{"compound": "Sr3CaZn2", "system": "(110) film, about 8 Å thick, with Cd for the outermost Ca", "method": "HSE", "calculated E_gap [eV]": 0.0}
{"compound": "Cd3ZnS3Te", "space_group": "Pm", "method": "GGA-PBEsol", "lattice parameter along the a axis [Å]": 6.767, "unit cell dimension b [Å]": 4.170, "c-axis lattice parameter [Å]": 7.170, "theoretical density [g/cm^3]": 5.141, "mean nearest-neighbour distance [Å]": 2.457, "lattice angle β of the conventional cell [degrees]": 90.52}
{"compound": "LaAuCu2", "space_group": "R3m, no. 160", "system": "(11-20) slab, slab thickness = 4.3 Å", "method": "optPBE-vdW", "D(E) averaged from about 0.2 eV below to about 0.2 eV above EF [states/eV per atom]": 0.582}
{"compound": "GdRu2B2", "space_group": "Fddd, no. 70", "system": "(001) slab, slab thickness = 7.3 Å", "method": "HSE", "D(E) averaged from about 0.2 eV below to about 0.2 eV above EF [states/eV per atom]": 0.249, "spin polarization around the Fermi energy [%]": 9.35, "maximum local spin moment [μ_B]": 7.072}
{"compound": "Y3Ag3Si2Ge", "space_group": "P-62m", "method": "PET-OMat-S (machine-learned potential)", "bulk modulus B0 [GPa]": 84}
{"compound": "CdIn2SnP4", "space_group": "I-42m, no. 121", "method": "PET-OMat-S (machine-learned potential)", "volume [Å³/atom]": 26}
{"compound": "Mg4SeTe3", "space_group": "R3m, no. 160", "system": "(11-20) slab, slab thickness = 11.2 Å", "method": "MS0", "remark": "doubtful: it includes the strain energy of another functional's geometry", "surface energy γ [J m⁻²]": 0.4}
{"compound": "Ag6ZnSn2", "space_group": "Immm, no. 71", "system": "(110) slab, slab thickness = 5.7 Å", "method": "HSE", "remark": "doubtful", "D(E) averaged from about 0.2 eV below to about 0.2 eV above EF [states/eV per atom]": 0.323}
{"compound": "Sr2MgAg", "space_group": "P4/mmm, no. 123", "method": "r²SCAN", "D(E) averaged from about 0.4 eV below to about 0.4 eV above EF [states/eV per atom]": 0.795}
{"compound": "Sc4Zn3Al", "space_group": "R-3m, no. 166", "method": "PET-OMAD-S (machine-learned potential)", "lowest zone-center optical phonon frequency (negative if imaginary) [cm⁻¹]": 98.00}
{"compound": "MgLa12Al3", "space_group": "P4/mmm, no. 123", "system": "neutral Al-site vacancy (site 1 of 2), 32-atom simulation cell, with respect to the elemental phases", "method": "PET-OMAD-S (machine-learned potential)", "E_form [eV]": 1.5}
{"compound": "Pb7S5Se2", "space_group": "P-1, no. 2", "system": "(110) slab, slab thickness = 8.2 Å", "method": "HISS", "calculated direct band gap [eV]": 1.937}
{"compound": "Hf2Ti2N3", "space_group": "P-1, no. 2", "system": "neutral N-site vacancy (next to 3 Hf and 3 Ti), 35-atom simulation cell, with respect to the elemental phases", "method": "GGA-PBEsol", "E_form [eV]": 4.0}
{"compound": "GaO", "space_group": "Immm, no. 71", "system": "(010) slab, slab thickness = 7.9 Å", "method": "r²SCAN+D3(BJ)", "surface energy γ [J m⁻²]": 0.7}
{"compound": "SrCa2Au3", "space_group": "P4/mmm", "system": "(101) surface, 3.4 Å film", "method": "rev-vdW-DF2", "remark": "doubtful: it includes the strain energy of another functional's geometry", "surface energy γ [J m⁻²]": 0.9}
{"compound": "WSi", "space_group": "P4/nmm", "system": "(110) surface, 11.2 Å film", "method": "HSE", "calculated E_gap [eV]": 0.0}
{"compound": "In2Sn5", "space_group": "Immm, no. 71", "system": "(100) slab, slab thickness = 8.5 Å", "method": "DFT-LDA", "remark": "doubtful", "D(E) averaged from about 0.2 eV below to about 0.2 eV above EF [states/eV per atom]": 0.383}
{"compound": "PtPdIn", "space_group": "C2/m, no. 12", "method": "HSE", "calculated E_gap [eV]": 0.0}
{"compound": "NaLiTe", "space_group": "P-62m", "system": "I substituting for Te (next to 6 Li and 3 Na), 1 in 9", "method": "r²SCAN", "lattice parameter along the a axis [Å]": 7.547, "c-axis lattice parameter [Å]": 4.608, "⟨d⟩ from the doped site to its 9 NNs [Å]": 3.219, "relative change in mean atomic volume [%]": 2.706}
{"compound": "GdFe2B2", "space_group": "I4/mmm", "system": "(101) surface, 10.0 Å film", "method": "rev-vdW-DF2+U+SOC", "D(E) averaged from about 0.2 eV below to about 0.2 eV above EF [states/eV per atom]": 0.818, "maximum local spin moment [μ_B]": 6.884, "magnitude of the largest atomic orbital magnetic moment [μ_B]": 0.034}
{"compound": "AuCu2NiSn2", "space_group": "C2/m, no. 12", "system": "(100) slab, slab thickness = 6.5 Å", "method": "SevenNet-l3i5 (machine-learned potential)", "surface energy γ [J m⁻²]": 0.5}
{"compound": "Al3PAs2", "space_group": "Pm, no. 6", "system": "C-on-P substitution (site 1 of 2), sublattice concentration 1/8", "method": "HSE", "calculated width of the largest electronic gap close to EF [eV]": 1.891, "calculated energy of the lowest unoccupied state relative to the highest occupied state [eV]": 0.000}
{"compound": "M-type LuTaO4", "system": "Ru-on-Lu substitution, sublattice concentration 1/4", "method": "HSE", "lattice parameter along the a axis [Å]": 6.881, "unit cell dimension b [Å]": 10.87, "c-axis lattice parameter [Å]": 4.959, "⟨d⟩ from the doped site to its 8 NNs [Å]": 2.334, "relative change in mean atomic volume [%]": -1.710}
{"compound": "Sc2S3", "space_group": "P-3m1, no. 164", "system": "two-dimensional structure, 2-layer stack", "method": "rMS-RPBEl", "ionization energy [eV]": 7.0}
{"compound": "InAl3As3Sb", "space_group": "P3m1, no. 156", "system": "(11-20) slab, slab thickness = 6.2 Å", "method": "HSE", "calculated direct band gap [eV]": 1.401}
{"compound": "MoSeTe", "space_group": "P63mc", "system": "sheet, 1 layer", "method": "GW (G0W0@HSE06)", "calculated E_gap [eV]": 2.2}
{"compound": "YAuCuSi2", "space_group": "I-4m2, no. 119", "system": "(100) slab, slab thickness = 8.1 Å", "method": "HSE", "remark": "doubtful: it includes the strain energy of another functional's geometry", "surface energy γ [J m⁻²]": 1.6}
{"compound": "FeCo5Pd2", "space_group": "P3m1, no. 156", "system": "(11-20) slab, slab thickness = 3.8 Å", "method": "GGA-PBEsol", "D(E) averaged from about 0.2 eV below to about 0.2 eV above EF [states/eV per atom]": 1.156, "spin polarization around the Fermi energy [%]": -66.45, "maximum local spin moment [μ_B]": 3.040}
{"compound": "Mg2SiO4", "space_group": "Cmc2_1, no. 36", "system": "Re-on-Si substitution, sublattice concentration 1/6", "method": "HISS", "calculated width of the largest electronic gap close to EF [eV]": 3.517, "calculated energy of the lowest unoccupied state relative to the highest occupied state [eV]": 3.517, "net spin magnetic moment per cell [μ_B]": 3, "maximum local spin moment [μ_B]": 1.737, "observed": "undoped Mg2SiO4 (forsterite, Pnma): band gap = 8.4 eV (single crystal)"}
{"compound": "A15 Ta3Au", "method": "vdW-DF3-opt2", "D(E) averaged from about 0.4 eV below to about 0.4 eV above EF [states/eV per atom]": 1.122}
{"compound": "ZnMoF6", "space_group": "C2/m, no. 12", "system": "two-dimensional structure, 2-layer stack", "method": "r²SCAN+rVV10", "maximum local spin moment [μ_B]": 1.257}
{"compound": "ZrNiGe", "space_group": "Pnma", "system": "(001) surface, 14.6 Å film", "method": "MS-PBEl", "work function Φ [eV]": 3.3}